Computed values

tetragonal P2PtSi in P-4m2, no. 115 | PET-OMat-S (machine-learned potential) | minimum optical phonon frequency ω_min at the Γ point (imaginary modes negative) 107.1 1/cm
cubic RuTi2W in Fm-3m, no. 225 | HSE06 | E_f -0.30 eV atom⁻¹